Simulation summary

We ran optB86b-vdW on r2SCAN geometries on vacancy-mediated migration of Hf in IrAl (Pm3̄m) (starting from an Hf_Ir–V_Ir pair, whose minimum-energy arrangement puts Hf on the Al sublattice) (remark: not checked against measurements; may not be converged with the cell's size; the host rearranges differently round the pair and the lone vacancy) and found that its solute–vacancy binding energy (positive = attractive) is 0.36 eV.